First-principles data

PBE+U gives Cs2TlVF6 (R-3m, rhombohedral) a lattice parameter a of 6.640 angstrom and a unit-cell parameter c of 16.38 angstrom.